- monoclinic Rb2Li2CeS4 (C2/m): r2SCAN+rVV10 electric field gradient (EFG) Vzz at rubidium nuclei -2.40 ×10²¹ V/m², asymmetry parameter η of the Rb EFG tensor 0.11, absolute value of the nuclear quadrupole coupling constant of rubidium 7.73 MHz, highest zero-field quadrupole resonance frequency of the Rb nuclei 3.87 MHz, electric field gradient (EFG) Vzz at lithium nuclei -0.05 ×10²¹ V/m², asymmetry parameter η of the Li EFG tensor 0.70
- SrIr3Sn2 (P6/mmm): r2SCAN (remark: metallic, and in good metals electrons carry most of the heat) ratio of bulk modulus to shear modulus 1.87, longitudinal sound velocity 4.52 km/s, transverse elastic wave velocity vt 2.52 km/s, vm 2.81 km/s, characteristic Debye temperature Θ 307 K, minimal lattice thermal conductivity (k_min) 0.71 W/m-K
- cubic RhPdCuGe (F-43m): r2SCAN average Rh Bader charge -0.39 e, average Pd Bader charge -0.31 e, average Cu Bader charge 0.27 e, average Ge Bader charge 0.44 e
- trigonal Sr2CaSe3 (P-3m1): r2SCAN+rVV10 incompressibility 49 GPa